First-principles data

Formula & Symmetry & System & Functional & Remark & Surface energy σ [J/m^2] & experiment \\
\hline
γ-CoO6V2 & P-1 & (010) facet & r²SCAN+U & - & 0.51 & - \\
CoNi3Si8 & Pm-3m & (100) facet, ISPIN = 1 & DFT (r2SCAN) & - & 1.96 & - \\
LiCd2GaTe4 & I-4 & (102) surface & r²SCAN+rVV10 & - & 0.41 & - \\
Ga7Te10 & R32 & (11-20) facet & DFT (r2SCAN) & - & 0.20 & - \\
tetragonal NiO6Sr2W & - & (101) facet & r²SCAN+U+rVV10 & - & 1.44 & - \\
Hf3AlGe5 & Amm2 & (119) surface & DFT (r2SCAN) & - & 1.41 & - \\
Sn5Te6 & C2/m & (11-1) facet & DFT (r2SCAN) & - & 0.21 & - \\
Co3Sn5Ge & C2/m & (001) surface & DFT (r2SCAN) & perhaps lowered by a distortion & 0.99 & - \\
Ag2MgS4Sn & Pc & (010) facet & r²SCAN+rVV10 & - & 0.46 & - \\
Pd & - & (331) facet & DFT (r2SCAN) & - & 1.77 & Pd (fcc, Fm-3m): mean surface energy = 2.1 J/m² \\
TiTa6W5 & Immm & (123) surface & DFT (r2SCAN) & - & 2.91 & - \\
Ag2S4SiSr & I-42m & (100) facet & DFT (r2SCAN) & - & 0.33 & - \\